SnPb$_{5}$O$_{6}$, 2D sheet | PBE | electron effective mass m* 0.49 mₑ
tetragonal NbTaMgO$_{6}$ in P4$_{2}$nm, #102 | LDA (remark: doubtful: it includes the strain energy of another functional's geometry) | enthalpy of formation -3.16 eV per atom
rhombohedral WNb$_{3}$ZrC$_{5}$ in R3m, #160 | r2SCAN | electronic density of states near the Fermi level (within about 0.2 eV) 0.300 states/eV per atom
trigonal ordered CuIn$_{0.25}$Ga$_{0.75}$O$_{2}$ in P$\bar{3}$m1, #164 | optB88-vdW | electron effective mass m* 0.49 mₑ